Simulation summary

Crystal, Space group, System, Method, Maximum S²σ/τ at 300 K [×10¹⁰ W/(m K² s)], Maximum S²σ/τ at 600 K [×10¹⁰ W/(m K² s)], Maximum S²σ/τ at 900 K [×10¹⁰ W/(m K² s)]
tetragonal AgGaAl4S8, "P-42m, No. 111", electron transport, HSE06 + spin-orbit coupling, 11, 34, 58